Simulation summary

tetragonal cobalt nickel silicide (CoNi₂Si₆) [I4/mmm], (100) face, 5.7 Å thick film by r²SCAN → WF 5.07 eV
trigonal Al3 B1 In5 N12 Sc3 [P31m] by r²SCAN → formation energy per atom -0.86 eV per atom
trigonal ordered In₀.₂₅Ga₀.₇₅Te₀.₂₅Se₀.₇₅ [P3m1], neutral Te on the In site, (0001) biaxial strain ε = -0.75% (indexed on the ordered crystal's axes), 32 atoms per cell by r2SCAN+D4 → cell spin magnetic moment 1 μ_B, largest on-site spin moment 0.305 μ_B
zincblende gallium antimonide by PET-OMat-S (machine-learned potential) → isotropic shear modulus μ (Hill approximation) 30.07 GPa, aggregate Young's modulus Y (VRH) 73.96 GPa, elastic stiffness constant C11 74.12 GPa, elastic stiffness constant C12 31.41 GPa, elastic stiffness constant C44 37.81 GPa, Poisson's ratio (Hill) 0.230 [experimental value: shear modulus 35.4 GPa (zincblende, isotropic polycrystal average), Young's modulus 88 GPa (zincblende, isotropic polycrystal average), C11 88.5 GPa (ZnS type, single crystal, adiabatic), C12 40.27 GPa, C44 44.8 GPa (302 K, ultrasonic pulse-echo), Poisson's ratio 0.3 (sphalerite)]
HfZrTi2O8 [Cm] by MACE-MPA-0+D3(BJ) (machine-learned potential) → formation energy per atom -3.40 eV per atom
monoclinic As1 Ga2 N1 [Cm] by PET-MAD-S 1.6 (machine-learned potential) → V/N 16.2 Å^3/atom
orthorhombic rubidium silver iodide (RbAg₂I₃) [Cmcm] by PBEsol → electron effective mass m* 0.25 mₑ
HfGeSn2O8 [Immm] by MACE-MPA-0 (machine-learned potential) → isotropic shear modulus μ (Hill approximation) 88.69 GPa, aggregate Young's modulus Y (VRH) 228.0 GPa, highest Γ-point phonon frequency of the simulation cell 774.1 cm-1, enthalpy of mixing ΔH_mix from the Cmmm end members HfSnO₄ and GeSnO₄ 26.41 meV/atom, Poisson's ratio (Hill) 0.285, isotropic aggregate VP 6.425 km s⁻¹